B hopping along O-Si³⁺-O in amorphous SiO2 with an oxygen vacancy (around 2: Si-O-Si 115° and 119°) was studied in PET-MAD (a learned potential), where its energy change ΔE of the diffusion jump equals -0.662 eV and its migration barrier Em equals 1.89 eV. Within PET-MAD (a learned potential), the Ge diffusion step along O-Si⁴⁺-O (site 9, θ(Si-O-Si) = 118°, 126°) in an amorphous SiO₂ network with a VO defect is found to have an energy change ΔE of the diffusion jump of -1.14 eV and a migration barrier Em of 0 eV. Ge migration along Si⁰–C–NH (C replacing Si¹⁺, NH replacing O) at the Si(110)/SiO₂ interface under +1.4% strain (model A, entry 46, Si–Si bond length 2.36 Å, Si–O–Si bond angle 146°) was studied in HSE, where its energy change ΔE of the diffusion jump equals -1.32 eV and its migration barrier Em equals 1.42 eV. S hopping along Si¹⁺-O-Si³⁺ at a Si(110)/SiO2 interface, model C (across 27: Si-O-Si 143°) at +5.0% strain was studied in PET-MAD (a learned potential), where its energy change ΔE of the diffusion jump equals 0.426 eV and its migration barrier Em equals 1.73 eV. Within PET-MAD (a learned potential), the Si jump along O-Si⁴⁺-O around site 31 (Si-O-Si bond angles of 161° and 148°) in Si(001)/SiO₂ interface model A strained by +0.7% is found to have an energy change ΔE of the diffusion jump of -0.647 eV and a migration barrier Em of 0.514 eV. boron diffusion via the Si²⁺-N-Si⁴⁺ path with nitrogen replacing oxygen at the Si(001)/SiO₂ interface strained by +7.0% (model B, across site 30, Si-O-Si bond angle of 160°) was studied in PET-MAD (a learned potential), where its energy change ΔE of the diffusion jump equals 0.0988 eV and its migration barrier Em equals 1.73 eV. Within PET-MAD (a learned potential), the Si(0)-Si(+3)-O diffusion step of Be at the (001)-oriented Si/SiO₂ interface (structural model A, entry no. 5, 2.33 Å Si-Si bond, 131° Si-O-Si angle) is found to have an energy change ΔE of the diffusion jump of -1.16 eV and a migration barrier Em of 0.0748 eV. Within PET-MAD (a learned potential), O hopping along Si⁰-Si³⁺-SiH2(for O) at a thick Si(001)/SiO2 interface, model F (entry 7: Si-Si 2.35 Å, Si-O-Si 131°) is found to have an energy change ΔE of the diffusion jump of 0.582 eV and a migration barrier Em of 1.64 eV. Within PET-MAD (a learned potential), Se migration along the Si⁰-Si²⁺-O path at the Si(001)/SiO₂ interface under +1.5% strain (model B, entry 21, Si-Si bond length 2.35 Å, Si-O-Si bond angle 142°) is found to have an energy change ΔE of the diffusion jump of 2.52 eV and a migration barrier Em of 2.52 eV. Within PET-MAD (a learned potential), Pt hopping along Si⁴⁺-O-Si⁴⁺ in amorphous SiO2, model A (across 5: Si-O-Si 125°) is found to have an energy change ΔE of the diffusion jump of 0.472 eV and a migration barrier Em of 1.52 eV. Within PET-MAD (a learned potential), beryllium moving along the O-Ge-O linkage formed by germanium substitution for Si⁴⁺ in model B of the interface between Si(110) and SiO₂, strained by +1.5% (around site 8, Si-O-Si angles of 129° and 139°) is found to have an energy change ΔE of the diffusion jump of 0.177 eV and a migration barrier Em of 1.03 eV. B hopping along Si¹⁺-Si¹⁺-CH2(for O) at a Si(110)/SiO2 interface, model A (entry 30: Si-Si 2.36 Å, Si-O-Si 143°) at -1.2% strain was studied in PET-MAD (a learned potential), where its energy change ΔE of the diffusion jump equals 0.362 eV and its migration barrier Em equals 0.551 eV.